Simulation summary

formula & space group & theory & result \\
\hline
MoWGe2Si2 & No. 99 & PBE & a-axis lattice constant 3.283 Å; unit-cell parameter c 8.081 Å; ρ 9.177 g/cm3; mean nearest-neighbor separation 2.642 Å \\
CdMg3N2I2 & No. 35 & PBE+D3 & conduction-band effective mass 0.24 mₑ \\